Calculated properties

Q: What does RPBE on r2SCAN geometries give for Ru substituted at the Ti position in non-crystalline Ru<sub>50</sub>Ti<sub>50</sub> (site average) (remark: not checked against measurements; a learned potential made the glass; only 1 site gave a value; sites were chosen for an easy hop of the host's atom)?
A: The attractive interaction energy with a neighbouring Ti vacancy (negative if repulsive) is 0.04 eV and the E<sub>m</sub> into a neighbouring V_Ti is 1.22 eV.